Computed values

crystal  symmetry  method  result
Cs4NiO2Br3  C2/m, no. 12  r2SCAN+U  net moment 0.0 μB/atom
SnV2TcO8  C2/m, no. 12  r2SCAN+U  density 5.78 g/cm³
IrMoO4  P-421m, no. 113  PBE  bulk modulus 249 GPa
AcAu2  I4/mmm, no. 139  r²SCAN  energy of formation -0.8 eV/atom
YScCl3  C2/m, no. 12  HSE06  computed band gap 1.0 eV
NaAu2Al  P63/mmc, no. 194  r²SCAN  energy of formation -0.3 eV/atom
MoSi2P4  P63/mmc, no. 194  r²SCAN  electronic permittivity by r2SCAN 11.89
LuYCl6  C2, no. 5  r2SCAN0  computed least direct gap 7.48 eV; density 3.16 g/cm³; energy above competing phases 0 meV/atom
ScNi2Ge3  I4/mmm  r²SCAN  energy of formation -0.5 eV/atom
ScAl3N4  Pmn21, no. 31  HSE06  computed least direct gap 5.05 eV
Rb2MnS2  Ibam  r²SCAN  energy of formation -1.3 eV/atom
K2NiCl6  R-3m, no. 166  r2SCAN+rVV10  energy of formation -1.5 eV/atom
MgFeInTe4  P3m1, no. 156  r²SCAN  net moment 0.0 μB/atom
Cs4AgH3  Pm-3m, no. 221  r²SCAN  computed band gap 1.3 eV
(PHClF)(PClF2)  P1, no. 1  r2SCAN+D4  energy of formation -1.5 eV/atom
A15 Nb3Al  -  r²SCAN  shear modulus 32 GPa; Young's modulus 90 GPa